Simulation summary

compound  symmetry  system  method  remark  result
YIr3  Pbcm  neutral Ir vacancy, Ir-rich  DFT (r2SCAN)  -  formation enthalpy 0.5 eV
(101̄1) Ti₃Mo₂GeC₄ surface  P6₃/mmc  -  DFT-PBEsol  -  surface energy per unit area 2.3 J m⁻²
Pt₁₀Au₃Zn₃  P4/mmm  -  DFT (r2SCAN)  -  net magnetization 0.0 Bohr magnetons per atom
La₁₁Ni₈Sb₁₁  C2  -  hybrid DFT (HSE06)  -  calculated minimum direct band gap 0.36 eV; calculated Eg (with SOC) 0.00 eV
YGaS₂  R3̄m  -  r²SCAN+rVV10  -  net magnetization 0.0 Bohr magnetons per atom
(102̄) Bi₃FeO₇ surface  P2₁  -  r²SCAN+U+rVV10  -  surface energy per unit area 0.7 J m⁻²
SrHgCd2GeS6  Cc  -  the study of doping limits (r²SCAN, against HSE06's band edges)  -  p-type doping limit above the VBM 1.08 eV; n-type doping limit below the conduction band minimum 0.40 eV
Pr₃RhTe₄  I4̄2d  -  hybrid DFT (HSE06)  4f levels left out  calculated minimum direct band gap 0.75 eV; calculated Eg (with SOC) 0.71 eV
Ba₃Sr₂Sn₄O₁₃  P4/mmm  -  r²SCAN+rVV10  -  cell volume per atom 14 Å^3/atom
(313̄) eta2-CuAl surface  C2/m  -  RPBE  -  surface energy per unit area 1.1 J m⁻²
Tl₂OsO₅  P6₃/m  -  DFT-PBEsol  -  net magnetization 0.0 Bohr magnetons per atom
Sr₈Zn₁₅PdO₂₄  Pm  -  hybrid DFT (HSE06)  -  ΔHf -1.9 eV atom⁻¹
Li₁₂Cu₅MgAl₁₅Se₇S₂₅  P1  neutral Vac_Al defect  DFT (r2SCAN)  unsure  vacancy-induced change in total magnetic moment 0.00 μB
Zr₂VAl₃  P6₃/mmc  -  DFT (r2SCAN)  -  largest local moment 2.17 μB; Js 0.22 T; absolute value of the spin polarization at EF 53 %; energetic preference for ferromagnetism over the lowest-lying alternative ordering 185 meV per magnetic atom
Ba4Cu3O6F2  I4/mmm  -  r²SCAN+U  -  cell volume per atom 16 Å^3/atom
Pt₂TiAl  P6₃/mmc  -  DFT (r2SCAN)  -  bulk modulus 199 GPa